First-principles data

IrAu8 (I4/mmm) / PBEsol / elastic constant C33 208.6 GPa / elastic constant C44 39.70 GPa / Poisson's ratio (Hill) 0.436
Cu2FeSiSe4 (Fmm2) / r²SCAN (remark: not the ground state) / largest atomic spin magnetic moment 3.361 μB
monoclinic La2PtSn2 (C2/m, No. 12) / PBEsol / lowest q = 0 optical phonon frequency ν_opt (minus sign if imaginary) 45.98 cm⁻¹
NbIr (P4/mmm), Ca substituting for Ir, 1 in 16 / PET-OMAD-S (machine-learned potential) / substitution energy 3.1 eV
monoclinic Zr6N5 (C2/m, No. 12), (1 1 0) facet, 13.9 Å slab / HISS / theoretical band gap 0.0 eV
triclinic Sn3Se2S4 (P-1, No. 2) / rev-vdW-DF2 / ΔE_f -0.5 eV atom⁻¹
tetragonal TiRh2Sn (I4/mmm, No. 139), W substituting for Ti, 1 of 8 replaced / r²SCAN / near-Fermi-level density of states (DOS, window half-width ≈ 0.4 eV) 0.551 states/eV per atom
rhombohedral BaCu (R-3m, No. 166) / r²SCAN / near-Fermi-level density of states (DOS, window half-width ≈ 0.2 eV) 0.687 states/eV per atom / mean carrier speed at the Fermi energy 3.502 10⁵ m/s
monoclinic Ga5AlP4As2 (Pm, No. 6), Sb substituting for P (site 1 of 4), 1 of 8 replaced / vdW-DF3-opt2 (remark: doubtful: it includes the strain energy of another functional's geometry) / substitution energy 0.9 eV
tetragonal CrNiN2 (I-42d, No. 122) / SevenNet-l3i5 (machine-learned potential) / elastic constant C44 31.06 GPa / Poisson's ratio (Hill) 0.405 / polycrystalline longitudinal sound velocity 5.504 km s⁻¹ / speed of sound (shear waves, polycrystal) 2.198 km s⁻¹ / Debye temperature from elastic constants 341.6 K
HfWO4 (P4/nmm), (100) surface, 3.5 Å film / PBEsol / CBM depth below vacuum 3.6 eV
triclinic Ga3AlN2P2 (P1, No. 1) / HSE06 / theoretical HOMO-LUMO gap 0.059 eV
Cu2Sb-type manganese aluminum germanide (P4/nmm, No. 129), Ga substituting for Ge, 1 of 8 replaced / PBEsol / unit cell dimension a 3.834 Å / cell length c 5.879 Å / avg. dopant–NN distance (9 neighbors) 2.595 Å / lattice volume change on a per-atom basis 0.177 %
trigonal Ir2Co3Ag (P3m1, No. 156), (11-20) facet, 6.6 Å slab / r²SCAN / surface energy γ 2.2 J m⁻²
triclinic AuAsTe (P-1, No. 2) / PBEsol / ΔE_f 0.0 eV atom⁻¹
monoclinic Ga6Te2Se3S (Cm, No. 8), two-dimensional crystal, number of layers: 1 / r2SCAN+D3(BJ) / ΔE_f -0.5 eV atom⁻¹
TiVMo2N4 (P-6m2), S substituting for N (next to 3 Mo and 3 V), 1 in 16 / r2SCAN+SOC / near-Fermi-level density of states (DOS, window half-width ≈ 0.4 eV) 0.395 states/eV per atom
rhombohedral BaSr2Cu (R3m, No. 160) / r²SCAN / near-Fermi-level density of states (DOS, window half-width ≈ 0.4 eV) 1.004 states/eV per atom
tetragonal NdScGe (I4/mmm, No. 139) / r²SCAN / net magnetic moment μ 1.4 Bohr magnetons per atom
tetragonal CaLa2Cu3 (P4/mmm, No. 123) / PET-OMat-S (machine-learned potential) / ΔE_f -0.1 eV atom⁻¹
orthorhombic ZrPdSi (Pnma, No. 62), As substituting for Si, 1 of 8 replaced / LDA / theoretical HOMO-LUMO gap 0.000 eV
ordered WSe1.5Te0.5, S substituting for Se (site 1 of 3) in a sheet, S doping level: 5.56% / HSE03 (remark: doubtful: the step to a band edge, which was taken from another method's bands, may not hold here) / theoretical widest DOS gap near the Fermi level E_F 0.279 eV
triclinic barium zinc pyrophosphate (P-1, No. 2), Ga substituting for Zn, 1 of 4 replaced / WC / total spin moment per cell 1 μB / largest atomic spin magnetic moment 0.513 μB
2H-copper aluminum oxide (P63/mmc, No. 194), (10-10) facet, 7.4 Å slab / N12-SX / theoretical band gap 2.8 eV